Crystal & System & Theory & Remark & Relative stacking energy (reference: AbA Ba) [meV per unit cell] & vdW gap d$_{vdW}$ (atomic plane to atomic plane) [Å] \\
\hline
bilayer of boron phosphide on MoSSe (S-Mo-Se from the bottom) in AbA Ac stacking & stacking sequence read from the bottom up, capital letters denote anions, lattice-matched by strain & rev-vdW-DF2 & not checked against measurements; sensitive to the choice of valence shells & 28.36 & 3.763 \\